Task: estimate the r²SCAN result for a Ga self-interstitial (Gaᵢ) in GaP (overall spin moment 1 μB when the defect charge is 0, 0 μB when it is -1) (remark: one charge is never the lowest (negative U); other motions may carry the capture; the carrier moves to other atoms on the way, and a lower barrier may exist; such barriers missed their lab check, and real ones can be far lower).
Answer: Marcus barrier for hole capture in charge state -1 1.26 eV

Q: What does HISS give for a vacant Ti site (Va_Ti) in rutile (TiO₂) (total magnetization (μB): 0 for q = -2, 1 for q = -3, metastable minimum for q = -3) (remark: one charge is never the lowest (negative U); depends on the cell's size; the host also self-traps holes; from an extrapolated curve; such barriers missed their lab check, and real ones can be far lower)?
A: The Marcus barrier for hole capture in charge state -3 is 1.13 eV.